{"formula": "SrSbAsO6", "sg": "P312, no. 149", "case": "sheared by +4.5% between the [1-100] and [0001] axes", "xc": "PBEsol", "median photon energy of the optical transitions [eV]": 9.429, "E_strained − E_unstrained [meV atom⁻¹]": 3.751, "shearing stress (τ) [GPa]": 1.964}
{"formula": "In4AlP4Sb", "sg": "Imm2, no. 44", "case": "at a pressure of 4 GPa", "xc": "PBEsol", "median photon energy of the optical transitions [eV]": 3.978}
{"formula": "scheelite-type zirconium silicate", "xc": "r2SCAN", "median photon energy of the optical transitions [eV]": 9.847}
{"formula": "LiBi2NbO6", "sg": "R3, no. 146", "case": "R3-ordered, unlike-pair fraction 40%", "xc": "HSE12s", "remark": "doubtful: a label or description may not fit the structure that was computed", "median photon energy of the optical transitions [eV]": 6.910}
{"formula": "N", "sg": "C2221", "case": "at 1 GPa", "xc": "HSE06+BSE", "median photon energy of the optical transitions [eV]": 12.28}
{"formula": "BaLaAgSe3", "sg": "P2_1/m, no. 11", "xc": "r2SCAN", "median photon energy of the optical transitions [eV]": 5.447}
{"formula": "cubic inverse perovskite Ca3GeO", "case": "at a pressure of 1 GPa", "xc": "r²SCAN-L", "median photon energy of the optical transitions [eV]": 2.224}
{"formula": "Pb3GeSe4", "sg": "I4/mmm, no. 139", "case": "same cell size and shape as Pb3SnSe4", "xc": "r2SCAN", "median photon energy of the optical transitions [eV]": 2.592}
{"formula": "Ca2CdZnSe4", "sg": "Amm2", "xc": "PBEsol", "median photon energy of the optical transitions [eV]": 4.971, "ΔE relative to the I-42m configuration [meV atom⁻¹]": 8.885}
{"formula": "chalcopyrite AgAlSe2", "sg": "I-42d", "case": "+1% uniaxial strain along [001]", "xc": "MS0", "median photon energy of the optical transitions [eV]": 5.866, "E_strained − E_unstrained [meV atom⁻¹]": 0.237, "uniaxial normal stress (compression negative) [GPa]": 0.348}
{"formula": "skippenite (Bi2Se2Te)", "sg": "R-3m, no. 166", "case": "+3.6% uniaxial deformation along [0001]", "xc": "rev-vdW-DF2", "median photon energy of the optical transitions [eV]": 2.086, "E_strained − E_unstrained [meV atom⁻¹]": 3.198, "uniaxial normal stress (compression negative) [GPa]": 0.869}
{"formula": "KInS2", "sg": "Pna2_1, no. 33", "xc": "r2SCAN", "median photon energy of the optical transitions [eV]": 6.315}
{"formula": "MgTiF6 (magnesium hexafluorotitanate)", "sg": "P-31c, no. 163", "xc": "HSE06+BSE", "median photon energy of the optical transitions [eV]": 9.336}
{"formula": "8H-silicon carbide", "case": "sheared by +3.6% between the [11-20] and [1-100] axes", "xc": "TM", "median photon energy of the optical transitions [eV]": 7.333}
{"formula": "In2TaNbO8", "sg": "P2, no. 3", "xc": "r2SCAN", "median photon energy of the optical transitions [eV]": 7.854}
{"formula": "RhAsS", "sg": "Pmn21", "xc": "HSE06+BSE", "median photon energy of the optical transitions [eV]": 3.588}